DFT results

| Formula | Symmetry | Functional | Computed smallest direct gap [eV] |
|---|---|---|---|
| Ge<sub>2</sub>SiN<sub>4</sub> | Imma | PBE0@PBE | 4.330 |